Ba<sub>2</sub>Cu<sub>3</sub> (R-3m) / vdW-DF / density of states within about 0.4 eV of the Fermi level 0.523 states/eV per atom
Rh<sub>2</sub>AlGa (R-3m), superlattice, 4/4 stacking / r2SCAN / density 9.391 g/cm³ / mean distance to the nearest neighbour 2.575 Å / lattice constant a 4.226 Å / lattice constant c 41.50 Å / mean distance from Al to its 8 nearest neighbours 2.583 Å / mean distance from Ga to its 8 nearest neighbours 2.597 Å
Ta<sub>2</sub>NiRh (Pmm2), superlattice, 1/1 stacking / vdW-DF3-opt2 / density of states within about 0.4 eV of the Fermi level 0.969 states/eV per atom
AlGaS<sub>2</sub>Te (Pmm2), superlattice, 2/2 stacking / DSH / median energy of the optical transitions 7.149 eV